Calculated properties

Within r2SCAN+rVV10, ordered Ba0.5Sr0.5Br2 in R-3m is found to have a nearest-neighbour bond length d(Sr–Br) of 3.16 Å and a nearest-neighbour bond length d(Ba–Br) of 3.28 Å.
Within DFT (r2SCAN), AcMnOTe2 in C2/m is found to have a nearest-neighbour bond length d(Mn–O) of 2.11 Å, a nearest-neighbour bond length d(Ac–O) of 2.50 Å and a nearest-neighbour bond length d(Mn–Te) of 2.78 Å.
Within DFT (r2SCAN), La2Ni3SnGe4 in P-4m2 is found to have a nearest-neighbour bond length d(Ni–Ge) of 2.35 Å, a nearest-neighbour bond length d(Sn–Ge) of 2.68 Å and a nearest-neighbour bond length d(La–Ge) of 3.19 Å.
C11H8Cl2N2O2 in P-1 was studied in r2SCAN+rVV10, where its nearest-neighbour bond length d(C–H) equals 1.08 Å, its nearest-neighbour bond length d(C–O) equals 1.21 Å, its nearest-neighbour bond length d(C–N) equals 1.32 Å, its shortest C–C bond length equals 1.37 Å, its shortest N–N bond length equals 1.37 Å and its nearest-neighbour bond length d(C–Cl) equals 1.73 Å.
Within r2SCAN+rVV10, C9H14N2O7 in P21 is found to have a nearest-neighbour bond length d(H–O) of 0.97 Å, a nearest-neighbour bond length d(H–N) of 1.05 Å, a nearest-neighbour bond length d(C–H) of 1.08 Å, a nearest-neighbour bond length d(C–O) of 1.25 Å, a nearest-neighbour bond length d(C–N) of 1.31 Å and a shortest C–C bond length of 1.36 Å.
NbNi5Ga4 in P4/mmm was studied in DFT (r2SCAN), where its nearest-neighbour bond length d(Ni–Ga) equals 2.45 Å and its nearest-neighbour bond length d(Nb–Ni) equals 2.72 Å.
Within r2SCAN+U, CsCeIn2Br6 in R3 is found to have a nearest-neighbour bond length d(Ce–Br) of 2.91 Å, a nearest-neighbour bond length d(In–Br) of 3.23 Å and a nearest-neighbour bond length d(Cs–Br) of 3.56 Å.
Within DFT (r2SCAN), Li6OF4 in Cmcm is found to have a nearest-neighbour bond length d(Li–O) of 1.86 Å and a nearest-neighbour bond length d(Li–F) of 1.88 Å.
Pb5Bi17O23(PO4)5 in Cm was studied in DFT (r2SCAN), where its nearest-neighbour bond length d(P–O) equals 1.53 Å, its nearest-neighbour bond length d(Bi–O) equals 2.07 Å and its nearest-neighbour bond length d(Pb–O) equals 2.32 Å.
Within DFT (r2SCAN), MnPt2Zn8 in Immm is found to have a nearest-neighbour bond length d(Mn–Zn) of 2.59 Å, a nearest-neighbour bond length d(Pt–Zn) of 2.59 Å and a shortest Zn–Zn bond length of 2.61 Å.
Within DFT (r2SCAN), NdMg2Ni9 in R-3m is found to have a shortest Ni–Ni bond length of 2.38 Å, a nearest-neighbour bond length d(Mg–Ni) of 2.80 Å and a nearest-neighbour bond length d(Nd–Ni) of 2.80 Å.
La2MgNi4Sn3 in P-4m2 was studied in DFT (r2SCAN), where its nearest-neighbour bond length d(Ni–Sn) equals 2.51 Å, its nearest-neighbour bond length d(Mg–Ni) equals 2.58 Å and its nearest-neighbour bond length d(La–Ni) equals 3.29 Å.
C24H16F4N2O4 in P-1 was studied in r2SCAN+rVV10, where its nearest-neighbour bond length d(H–O) equals 1.07 Å, its nearest-neighbour bond length d(C–H) equals 1.08 Å, its nearest-neighbour bond length d(C–O) equals 1.22 Å, its nearest-neighbour bond length d(C–N) equals 1.33 Å, its nearest-neighbour bond length d(C–F) equals 1.34 Å and its shortest C–C bond length equals 1.38 Å.
Within DFT (r2SCAN), NaBiCr2O8 in I-4m2 is found to have a nearest-neighbour bond length d(Cr–O) of 1.64 Å, a nearest-neighbour bond length d(Bi–O) of 2.38 Å and a nearest-neighbour bond length d(Na–O) of 2.40 Å.
Within DFT (r2SCAN), TiV2Pd8 in C2/m is found to have a nearest-neighbour bond length d(V–Pd) of 2.66 Å and a nearest-neighbour bond length d(Ti–Pd) of 2.71 Å.
C14H14Cl2Sn in C2/c was studied in r2SCAN+rVV10, where its nearest-neighbour bond length d(C–H) equals 1.08 Å, its shortest C–C bond length equals 1.39 Å, its nearest-neighbour bond length d(Sn–C) equals 2.17 Å and its nearest-neighbour bond length d(Sn–Cl) equals 2.40 Å.
Rb2KNpS4 in P2/m was studied in r2SCAN+rVV10, where its nearest-neighbour bond length d(Np–S) equals 2.51 Å, its nearest-neighbour bond length d(K–S) equals 3.08 Å and its nearest-neighbour bond length d(Rb–S) equals 3.20 Å.
Within DFT (r2SCAN), SrPt3Si2 in P6/mmm is found to have a nearest-neighbour bond length d(Pt–Si) of 2.49 Å and a nearest-neighbour bond length d(Sr–Si) of 3.30 Å.
KFe(CO3)(PO4) in P21 was studied in r2SCAN+U, where its nearest-neighbour bond length d(C–O) equals 1.24 Å, its nearest-neighbour bond length d(P–O) equals 1.53 Å, its nearest-neighbour bond length d(Fe–O) equals 1.90 Å and its nearest-neighbour bond length d(K–O) equals 2.66 Å.
Within DFT (r2SCAN), HfZr2Pd4Sb4 in I-42m is found to have a nearest-neighbour bond length d(Hf–Pd) of 2.67 Å, a nearest-neighbour bond length d(Pd–Sb) of 2.71 Å and a nearest-neighbour bond length d(Zr–Pd) of 2.71 Å.
Within r2SCAN+rVV10, C15H12Br2N2 in P-1 is found to have a nearest-neighbour bond length d(C–H) of 1.08 Å, a shortest C–C bond length of 1.38 Å, a nearest-neighbour bond length d(C–N) of 1.42 Å and a nearest-neighbour bond length d(C–Br) of 1.90 Å.
Within r2SCAN+U, iron(III) arsenate in P-1 is found to have a nearest-neighbour bond length d(As–O) of 1.67 Å and a nearest-neighbour bond length d(Fe–O) of 1.88 Å.
Ta3V3Sb2 in R32 was studied in DFT (r2SCAN), where its nearest-neighbour bond length d(Ta–V) equals 2.55 Å and its nearest-neighbour bond length d(V–Sb) equals 2.81 Å.
Within DFT (r2SCAN), PbHoCuSe3 in Pnma is found to have a nearest-neighbour bond length d(Cu–Se) of 2.42 Å, a nearest-neighbour bond length d(Ho–Se) of 2.82 Å and a nearest-neighbour bond length d(Pb–Se) of 3.14 Å.
MoCr2Si in Ama2 was studied in DFT (r2SCAN), where its nearest-neighbour bond length d(Mo–Cr) equals 2.31 Å, its shortest Cr–Cr bond length equals 2.32 Å and its nearest-neighbour bond length d(Cr–Si) equals 2.57 Å.
La2Cu3Ga5 in P-4m2 was studied in DFT (r2SCAN), where its nearest-neighbour bond length d(Cu–Ga) equals 2.45 Å, its shortest Ga–Ga bond length equals 2.54 Å and its nearest-neighbour bond length d(La–Ga) equals 3.28 Å.
NiRu3Sb8 in P2/m was studied in DFT (r2SCAN), where its nearest-neighbour bond length d(Ni–Sb) equals 2.59 Å and its nearest-neighbour bond length d(Ru–Sb) equals 2.62 Å.
Within r2SCAN+rVV10, BaAg2Te2 in I4/mmm is found to have a nearest-neighbour bond length d(Ag–Te) of 2.89 Å and a nearest-neighbour bond length d(Ba–Te) of 3.62 Å.
Mg2CoRuP2 in Ibam was studied in DFT (r2SCAN), where its nearest-neighbour bond length d(Co–P) equals 2.28 Å, its nearest-neighbour bond length d(Ru–P) equals 2.37 Å and its nearest-neighbour bond length d(Mg–P) equals 2.62 Å.
Within DFT (r2SCAN), FrBi(SO4)2 in R-3 is found to have a nearest-neighbour bond length d(S–O) of 1.45 Å, a nearest-neighbour bond length d(Bi–O) of 2.36 Å and a nearest-neighbour bond length d(Fr–O) of 3.21 Å.
Ag6MnCl12 in R-3 was studied in r2SCAN+U+rVV10, where its nearest-neighbour bond length d(Mn–Cl) equals 2.43 Å and its nearest-neighbour bond length d(Ag–Cl) equals 2.46 Å.
CaTa2Rh3 in P4/mmm was studied in DFT (r2SCAN), where its nearest-neighbour bond length d(Ta–Rh) equals 2.62 Å and its shortest Ca–Ca bond length equals 3.16 Å.